When orthorhombic ordered Zn0.5Cd0.5CuF4 (space group No. 66) is calculated with SevenNet-0 (machine-learned potential), the formation energy from the elements is -1.82 eV per atom.
When ErPrCo6 (space group R3m) is calculated with PBE, the formation energy from the elements is -0.09 eV per atom.